{"compound": "SnGeSi2O8", "space_group": "P3", "method": "GGA-PBEsol", "remark": "doubtful", "orientationally averaged effective hole mass (harmonic average) [m₀]": 3.364}
{"compound": "2H-tungsten disulfide", "space_group": "No. 194", "system": "2D form, 3L", "method": "LDA (VWN)", "orientationally averaged effective hole mass (harmonic average) [m₀]": 0.782}
{"compound": "In2ClBr", "space_group": "No. 38", "system": "2D form, 2L", "method": "rev-vdW-DF2", "orientationally averaged effective hole mass (harmonic average) [m₀]": 0.252}
{"compound": "Zr4N4Cl3Br", "system": "2D form", "method": "r2SCAN+D3(BJ)-ATM", "orientationally averaged effective hole mass (harmonic average) [m₀]": 0.499}
{"compound": "Mg4H2O5", "space_group": "No. 164", "system": "2D form, 1 ML", "method": "LDA", "orientationally averaged effective hole mass (harmonic average) [m₀]": 0.747}
{"compound": "Mg5ZnSi2O10", "space_group": "No. 12", "method": "GGA-PBE", "orientationally averaged effective hole mass (harmonic average) [m₀]": 3.663}
{"compound": "Cs2Pb2Br3Cl3", "space_group": "No. 69", "method": "GGA-PBEsol", "orientationally averaged effective hole mass (harmonic average) [m₀]": 0.148}
{"compound": "CsLi3S2", "space_group": "No. 164", "method": "GGA-PBE", "orientationally averaged effective hole mass (harmonic average) [m₀]": 2.704}
{"compound": "Ag3NbTe3S", "space_group": "R3m", "method": "GGA-PBEsol", "orientationally averaged effective hole mass (harmonic average) [m₀]": 0.381, "isotropic shear modulus μ (Hill approximation) [GPa]": 13.62, "Young's modulus (Voigt–Reuss–Hill average) [GPa]": 34.90, "maximum phonon frequency at Γ (simulation cell) [cm^-1]": 391.0, "ν (Hill average)": 0.281, "longitudinal wave velocity of the polycrystalline aggregate [km s⁻¹]": 2.765}
{"compound": "Ag3In2BiO6", "space_group": "No. 12", "method": "PBE+D3(BJ)", "orientationally averaged effective hole mass (harmonic average) [m₀]": 1.567}
{"compound": "Sn2SSe", "space_group": "No. 38", "method": "rev-vdW-DF2", "remark": "doubtful: the k-points may have missed a band edge, or a crossing of bands", "orientationally averaged effective hole mass (harmonic average) [m₀]": 0.121}
{"compound": "BaSrHf2O6", "space_group": "No. 44", "method": "GGA-PBE", "remark": "doubtful", "orientationally averaged effective hole mass (harmonic average) [m₀]": 2.172}
{"compound": "epsilon-molybdenum trioxide", "method": "rVV10", "remark": "doubtful", "orientationally averaged effective hole mass (harmonic average) [m₀]": 1.773}
{"compound": "zincblende magnesium telluride", "method": "WC", "orientationally averaged effective hole mass (harmonic average) [m₀]": 0.402}
{"compound": "MgSnGeO5", "space_group": "No. 38", "method": "GGA-PBE", "remark": "doubtful", "orientationally averaged effective hole mass (harmonic average) [m₀]": 3.128}
{"compound": "Bi2Sb2Se3STe2", "space_group": "No. 6", "system": "2D form, 2L", "method": "PBE+D3(BJ)", "orientationally averaged effective hole mass (harmonic average) [m₀]": 0.761}
{"compound": "boron nitride", "space_group": "No. 187", "system": "2D form, 1 ML", "method": "GLLB-SC", "orientationally averaged effective hole mass (harmonic average) [m₀]": 0.776}
{"compound": "Ti2CO6", "space_group": "No. 21", "method": "r²SCAN", "remark": "doubtful", "orientationally averaged effective hole mass (harmonic average) [m₀]": 1.937}
{"compound": "Na3LiNb4N8", "space_group": "No. 166", "method": "GGA-PBEsol", "remark": "doubtful", "orientationally averaged effective hole mass (harmonic average) [m₀]": 0.312}
{"compound": "MgZnGe2O6", "space_group": "No. 146", "method": "GGA-PBEsol", "orientationally averaged effective hole mass (harmonic average) [m₀]": 2.215}
{"compound": "Ba3SrSi4N8", "space_group": "No. 8", "method": "GGA-PBEsol", "orientationally averaged effective hole mass (harmonic average) [m₀]": 0.777, "ΔE_mix vs. Cmce BaSiN2 and Cmce SrSiN2 [meV/atom]": 9.038}
{"compound": "W4SSe7", "space_group": "Cm", "method": "rev-vdW-DF2", "orientationally averaged effective hole mass (harmonic average) [m₀]": 0.879}
{"compound": "Mo3WO12", "space_group": "No. 1", "method": "GGA-PBEsol", "orientationally averaged effective hole mass (harmonic average) [m₀]": 2.696, "ΔE_mix vs. P21/c WO3 and P21/c MoO3 [meV/atom]": 2.578}
{"compound": "Li3NbTeS3", "space_group": "No. 160", "method": "GGA-PBE", "orientationally averaged effective hole mass (harmonic average) [m₀]": 1.865, "isotropic shear modulus μ (Hill approximation) [GPa]": 6.11, "Young's modulus (Voigt–Reuss–Hill average) [GPa]": 15.27, "maximum phonon frequency at Γ (simulation cell) [cm^-1]": 463.7, "ΔE_mix vs. P-43m Li3NbS4 and P-43m Li3NbTe4 [meV/atom]": -9.335, "ν (Hill average)": 0.250}